| formula | space group | system | theory | remark | result |
|---|---|---|---|---|---|
| bixbyite indium(III) oxide | Ia-3 | O vacancy (V_O) diffusion, ion charge: -2, path: the easiest | r²SCAN on a learned potential's paths | - | E_mig 0.86 eV |
| CaF2 | Fm-3m | Pd migration by the interstitial mechanism, fluorite-type, charge 0 | HSE06 | - | energy barrier for three-dimensional migration 0.79 eV |
| tetragonal barium strontium titanium oxide Ba7SrTi8O24 | I4mm | Ba vacancy (V_Ba) diffusion, ion charge: 2, path: the easiest | HSE06 on a learned potential's paths | - | E_mig 4.01 eV |
| diamond-cubic carbon | - | vacancy-assisted diffusion of substitutional N on C sites, 1- charge state, unpaired electrons: 2 | r2SCAN | If the spin changes on the way, to 0 unpaired electrons, the barrier in r2SCAN could be as low as 5.76 eV; If the spin changes on the way, to 0 unpaired electrons, the barrier in HSE06 could be as low as 6.05 eV, or lower if opposite spins part | energy barrier for three-dimensional migration 6.58 eV; peak energy of the highest guest-atom jump 4.74 eV |
| rutile tin dioxide | - | Sn vacancy (V_Sn) diffusion, 4- charge state | RPA+ on HSE06's orbitals | In 72 sites r2SCAN's value is 2.70 eV, so it may not be converged with the cell's size; r2SCAN's value in the smaller cell, where this and the later corrections are taken, differs from the larger cell's by 0.26 eV; not checked against measurements | migration barrier for the shortest hop (3.20 Å) 2.46 eV |
| HfO2 | - | Ru migration by the interstitial mechanism, monoclinic, charge +1, unpaired electrons: 1 | RPA+ on HSE06's orbitals | this method missed its lab check | (1 0 0) in-plane migration barrier 3.49 eV |
| orthorhombic disilicon dinitride oxide | - | Cl_i migration, 1- charge state | HSE06 | this method missed its lab check | migration barrier along [0 0 1] 0.58 eV |
| Sc2O3 | Ia-3 | Cr migration by the interstitial mechanism, bixbyite, charge +3, unpaired electrons: 3 | r2SCAN | r2SCAN's barrier changed by -0.40 eV from the smaller supercell to the larger, so it may not be converged in the cell's size | energy barrier for three-dimensional migration 2.23 eV |
| Si3N4 | - | Au migration by the interstitial mechanism, β-phase, charge +1 | CCSD(T) embedded in RPA+ | this method missed its lab check | migration barrier along [0 0 1] 0.23 eV |
| wurtzite aluminum nitride | - | vacancy-assisted diffusion of substitutional S on N sites, 2+ charge state | RPA+ on r²SCAN's orbitals | The guest and the vacancy have formal charges of one sign, so they may repel, and be kept together only by the definition; this method missed its lab check | (0 0 1) in-plane migration barrier 4.83 eV |
| α-quartz silica | - | Li_i migration, 1+ charge state | r2SCAN | - | migration barrier along [0 0 1] 0.14 eV; upper bound for the barrier height of long-range 3-D migration 1.03 eV |
| corundum aluminum oxide | - | Pd_i migration, 2+ charge state, unpaired electrons: 2 | RPA+ on r²SCAN's orbitals | If the spin changes on the way, to 0 unpaired electrons, the barrier in r2SCAN could be as low as 2.42 eV; If the spin changes on the way, to 0 unpaired electrons, the barrier in HSE06 could be as low as 2.41 eV; this method missed its lab check | migration barrier in all three dimensions 3.16 eV |
| wurtzite zinc oxide | - | Ge_i migration, 2+ charge state | r2SCAN | In r2SCAN a form with the displaced host atom further from the guest, or the host further rearranged, lies up to 0.3 eV below the lowest compact form | energy barrier for migration within the (0 0 1) plane 0.62 eV; upper bound for the barrier height of long-range 3-D migration 1.03 eV |
| zircon-type ZrSiO4 | - | Sb_i migration, 3+ charge state | r2SCAN | - | migration barrier along [0 0 1] 1.70 eV; upper bound for the barrier height of long-range 3-D migration 2.40 eV |
| BAs | F-43m | W migration by the interstitial mechanism, zinc-blende, charge 0 | r2SCAN | In r2SCAN the search met a form with two or more host atoms on other elements' sites, 2.8 eV under the path's top | energy barrier for three-dimensional migration 3.42 eV |
| zinc blende ZnTe | - | Sb_i migration, 1- charge state | HSE06 | The final single points moved r2SCAN's barrier by +0.14 eV, so it depends on the k-points, or on which electronic state a run finds; this method missed its lab check | migration barrier in all three dimensions 0.52 eV |
| anatase titanium dioxide | - | Be_i migration, 2+ charge state | r2SCAN | - | energy barrier for three-dimensional migration 1.24 eV |
| zinc blende ZnS | - | vacancy-assisted diffusion of substitutional Be on Zn sites, 2- charge state | r2SCAN | - | energy barrier for three-dimensional migration 1.66 eV; peak energy of the highest guest-atom jump 1.66 eV |
| hexagonal lanthana | - | Ni_i migration, 2+ charge state, unpaired electrons: 2 | HSE06 | The lowest form's or the saddle's largest moves, in the smaller cell and then in HSE06, add up to over 0.8 Å, so HSE06's value is less sure | energy barrier for migration within the (0 0 1) plane 0.85 eV |
| Ga2O3 | - | Zn migration by the vacancy mechanism, β-phase, on Ga's site, paired with a vacancy of Ga, charge -4 | HSE06 | The guest and the vacancy have formal charges of one sign, so they may repel, and be kept together only by the definition; this method missed its lab check | migration barrier along [0 0 1] 2.14 eV |
| orthorhombic scandium(III) telluride (Sc2Te3) | Fddd | Sc vacancy (V_Sc) diffusion, ion charge: 3, path: the easiest | HSE06 on a learned potential's paths | - | E_mig 1.25 eV |
| zinc blende indium phosphide | - | Mg_i migration, 2+ charge state | HSE06 | - | energy barrier for three-dimensional migration 1.02 eV |
| 4H-silicon carbide | - | F_i migration, 1- charge state | HSE06 | - | energy barrier for migration within the (0 0 1) plane 2.47 eV |
| tetragonal tin monoxide | - | He_i migration, neutral charge state | r2SCAN | - | energy barrier for migration within the (0 0 1) plane 0.54 eV; upper bound for the barrier height of long-range 3-D migration 1.79 eV |
| WC-type tantalum nitride | - | vacancy-assisted diffusion of substitutional Zn on Ta sites | r2SCAN | - | energy barrier for migration within the (0 0 1) plane 3.06 eV; peak energy of the highest guest-atom jump 1.00 eV; upper bound for the barrier height of long-range 3-D migration 4.50 eV |
| monoclinic barium dititanate (BaTi2O5) | C2 | Ba vacancy (V_Ba) diffusion, ion charge: 2, path: the easiest | r²SCAN on a learned potential's paths | - | E_mig 2.85 eV |
| zinc blende ZnSe | - | Cr_i migration, 2+ charge state, unpaired electrons: 4 | HSE06 | - | energy barrier for three-dimensional migration 0.76 eV |
| Cd2OS | I-42d | O migration by the interstitial mechanism, path: the easiest | r²SCAN on a learned potential's paths | - | E_mig 1.36 eV |
| Si | - | Cr migration by the interstitial mechanism, diamond-cubic, charge +1, unpaired electrons: 5 | r2SCAN | - | migration barrier in all three dimensions 0.79 eV |
| diamond-cubic Ge | Fd-3m | Ge migration by the interstitial mechanism, path: the easiest | r²SCAN on a learned potential's paths | - | E_mig 0.19 eV |
| zinc blende gallium arsenide | - | Na_i migration, 1+ charge state | HSE06 | - | energy barrier for three-dimensional migration 1.01 eV |
| hexagonal boron nitride | - | C_i migration, neutral charge state, unpaired electrons: 2 | HSE06 | - | energy barrier for migration within the (0 0 1) plane 0.82 eV |